Calculated properties

Calculations on the band of the symmetric N-C stretch of CH3 bonded to N (mixed with the rock of CH3 bonded to N; Si-N stretch of N bonded to two C and Si; one mode per cell) at the reacting site after the step SiMe3(NMe2) → SiMe3* + NMe2* on bare p(2x2) Si(100) slab with buckled Si–Si dimers (slab model with a cell area of 1.2 nm²) with PBEsol (remark: not checked against measurements; the product may have lower forms) yield an infrared intensity (per cell, field normal to the surface) of 20 km/mol.